Within HSE03, rhombohedral BiSb2Te4 (R-3m) (remark: doubtful) is found to have a density of states N(E) averaged over approximately E_F ± 0.2 eV of 0.453 states/eV per atom.
A (100)-oriented film of LaCoPO (lanthanum cobalt phosphide oxide) (with a thickness of about 10 Å) was studied in GGA-PBEsol, where its density of states N(E) averaged over approximately E_F ± 0.2 eV equals 0.298 states/eV per atom and its maximum local spin moment equals 0.000 μ_B.
hexagonal NbIr3 (P6_3/mmc) was studied in rVV10+SOC, where its density of states N(E) averaged over approximately E_F ± 0.2 eV equals 0.423 states/eV per atom.
A (110) slab of tetragonal AuSn5P4 (I4/mmm) (11.1 Å slab) was studied in BEEF-vdW, where its density of states N(E) averaged over approximately E_F ± 0.2 eV equals 0.405 states/eV per atom.
Within r²SCAN, a (311) film of AuAl2 (about 13 Å thick, with In for the outermost Al) is found to have a density of states N(E) averaged over approximately E_F ± 0.2 eV of 0.439 states/eV per atom.
The (100) surface of La2Pd2Sn (P4/mbm) (15.6 Å film) was studied in GGA-PBEsol, where its density of states N(E) averaged over approximately E_F ± 0.2 eV equals 0.618 states/eV per atom.
A (100) slab of tetragonal Ca2LaAu2 (P4/mbm) (11.8 Å slab) was studied in HISS (remark: doubtful), where its density of states N(E) averaged over approximately E_F ± 0.2 eV equals 0.577 states/eV per atom.
A (101) slab of tetragonal La4RhPd (P4/mcc) (9.5 Å slab) was studied in HSEsol, where its density of states N(E) averaged over approximately E_F ± 0.2 eV equals 0.809 states/eV per atom.